* orthorhombic yttrium molybdate (Pbcn): r²SCAN highest phonon frequency 993 cm-1, mean phonon frequency 367 cm-1, Debye temperature of the mean phonon frequency 705 K, widest phonon gap 443 cm-1, zero point energy 68.3 meV/atom, isochoric specific heat at 298 K 0.485 J/(g K)
* cooperite (platinum monosulfide): r²SCAN highest phonon frequency 474 cm-1, mean phonon frequency 248 cm-1, Debye temperature of the mean phonon frequency 476 K, widest phonon gap 132 cm-1, zero point energy 46.1 meV/atom, isochoric specific heat at 298 K 0.190 J/(g K)
* BaSi7N10 (Pc): r²SCAN highest phonon frequency 1227 cm-1, highest longitudinal phonon frequency at gamma 1227 cm-1, mean phonon frequency 580 cm-1, Debye temperature of the mean phonon frequency 1112 K, widest phonon gap 34 cm-1, zero point energy 107.8 meV/atom
* BaZn(SeO4)2 (R-3): r²SCAN highest phonon frequency 917 cm-1, highest longitudinal phonon frequency at gamma 911 cm-1, mean phonon frequency 372 cm-1, Debye temperature of the mean phonon frequency 713 K, widest phonon gap 350 cm-1, zero point energy 69.1 meV/atom
* Ag6RhF12 (R-3): r²SCAN (remark: may be too low, without LO-TO splitting) highest phonon frequency 533 cm-1
* PaCl4F (I4/m): r2SCAN+rVV10 highest phonon frequency 483 cm-1, highest longitudinal phonon frequency at gamma 461 cm-1
* CaZnZr2N4 (Cmcm): r²SCAN highest phonon frequency 788 cm-1, highest longitudinal phonon frequency at gamma 788 cm-1, mean phonon frequency 333 cm-1, Debye temperature of the mean phonon frequency 638 K, widest phonon gap 10 cm-1, zero point energy 61.9 meV/atom
* Ga5As3S3 (Pmm2): r²SCAN highest phonon frequency 432 cm-1, highest longitudinal phonon frequency at gamma 432 cm-1, mean phonon frequency 200 cm-1, Debye temperature of the mean phonon frequency 384 K, widest phonon gap 19 cm-1, zero point energy 37.2 meV/atom